Computed values

Compound & Space group & Case & Theory & Remark & Result \\
\hline
Cs$_{4}$CuBr$_{3}$ & Cmmm & - & MS1 & doubtful & mean electron effective mass 0.68 m_e \\
TlGaO2 & Ima2 & (010) surface, 4.0 Å film & LDA & - & electron affinity 3.33 eV \\
Ti$_{2}$Ni$_{9}$Zn & P4/mmm & neutral Ti on the Zn site (Ti$_{\mathrm{Zn}}$), 48-atom cell & r²SCAN & doubtful & density of states within about 0.4 eV of the Fermi level 0.581 states/eV per atom; net spin moment of the cell 3.47 μB; largest spin moment on one atom 0.339 μB \\
PtVMoSe$_{6}$ & Cm & two-dimensional crystal, 1 layer & rVV10 & - & work function 5.53 eV \\
Au2Sn & I4/mmm & (001) surface, 12.7 Å film & HSE & - & density of states within about 0.2 eV of the Fermi level 0.304 states/eV per atom \\
SrLaAuGe & F$\bar{4}$3m & substitutional Si impurity at the Ge site (Si$_{\mathrm{Ge}}$), 1 in 8 & GGA-PBEsol & - & substitution energy 0.47 eV \\
HgZn$_{2}$S$_{3}$ & P2$_{1}$ & substitutional Bi impurity at the Hg site (Bi$_{\mathrm{Hg}}$), 1 in 4 & HSE & - & calculated widest gap near the Fermi level 1.891 eV; calculated gap between filled and empty levels 0.000 eV \\
Y$_{2}$ZnSn(0 1 0) & P2$_{1}$/m & 4.2 Å film & r2SCAN+D3(BJ)-ATM & - & surface energy 1.29 J/m2 \\
InGaAlTe$_{4}$ & I$\bar{4}$ & - & GGA-PBEsol & - & density of states within about 0.4 eV of the Fermi level 0.260 states/eV per atom; highest zone-centre vibration of the computed cell 322.0 cm⁻¹ \\
Ti$_{5}$Al$_{2}$CN$_{2}$ & R$\bar{3}$m & neutral Ti vacancy defect (Vac$_{\mathrm{Ti}}$) (next to 3 C), 40-atom cell, from the pure elements & PET-OMat-S (machine-learned potential) & - & formation energy 5.09 eV \\
Ga5AlP5Sb & Pmm2 & neutral P vacancy (site 4 of 5), 24-atom cell, from the pure elements & OFR2 & doubtful: it includes the strain energy of another functional's geometry & formation energy 2.89 eV \\
ordered Hf$_{0.5}$Zr$_{0.5}$V$_{2}$ & F$\bar{4}$3m & substitutional Ti impurity at the Hf site (Ti$_{\mathrm{Hf}}$), 1 in 4 & HSE & doubtful: the cells may differ in a second way, such as a distortion that only some of them made, so their differences needn't come from the stated change & density of states within about 0.4 eV of the Fermi level 1.406 states/eV per atom \\
CaFe$_{2}$C$_{2}$ & Fddd & - & GGA-PBEsol & - & volume 10.9 Å³/atom \\
SrMgPd$_{2}$Ga(1 0 0) & I$\bar{4}$m2 & 4.2 Å film & HISS+SOC & - & work function 3.13 eV \\
ordered In$_{0.2}$Ga$_{0.4}$Al$_{0.4}$P & Cm & - & r2SCAN+SOC & doubtful: it includes the strain energy of another functional's geometry & formation energy -0.57 eV/atom \\
LuAu3 & Pmmn & (100) surface, 9.8 Å film & GGA-PBEsol & - & surface energy 1.17 J/m2 \\
CaIn$_{2}$Ir$_{4}$Sn$_{4}$ & - & slab model of the (001) surface, about 14 Å thick (on the ordered crystal's own axes), with Ge for the outermost Sn & GGA-PBEsol & - & mean distance to the nearest neighbour 2.625 Å; height between the outermost atoms 13.31 Å; distance from a replaced site to the nearest atom of the rest of the film 2.475 Å \\
Np$_{2}$Se$_{5}$ & P4$_{2}$/nmc & - & optB86b-vdW+SOC & - & density of states within about 0.4 eV of the Fermi level 1.519 states/eV per atom; largest orbital moment on one atom, in size 3.157 μB \\
CaSn$_{2}$Bi$_{2}$(10$\bar{1}$1) & R$\bar{3}$m & 11.6 Å film & r2SCAN+D3(BJ) & - & work function 4.31 eV \\
SnPtO$_{4}$ & C2/m & - & OFR2 & - & hole mass (harmonic mean over directions) 2.404 m_e \\
SnSi$_{5}$ & P3m1 & - & GGA-PBEsol & - & density of states within about 0.4 eV of the Fermi level 0.110 states/eV per atom \\
Rb$_{2}$PdBr$_{4}$Cl$_{2}$ & I4/mmm & neutral Pd on the Br site (Pd$_{\mathrm{Br}}$), 36-atom cell, from the pure elements & SevenNet-l3i5 (machine-learned potential) & - & formation energy -0.26 eV \\
CoCuAl$_{4}$ & P3m1 & neutral Al vacancy defect (Vac$_{\mathrm{Al}}$) (next to 12 Al), 24-atom cell & r²SCAN & - & density of states within about 0.4 eV of the Fermi level 0.419 states/eV per atom; spin polarisation near the Fermi level -24.02 %; largest spin moment on one atom 1.113 μB \\
CoPTe(1 0 0) & Pmn2$_{1}$ & 9.0 Å film & LDA & - & work function 4.94 eV \\